Ba$_2$As$_2$O$_7$ (No. 74) by PBEsol => average electron effective mass 0.30 m_e
Ga$_2$Si$_2$S$_3$O$_3$ (No. 1) by r2SCAN => average electron effective mass 0.64 m_e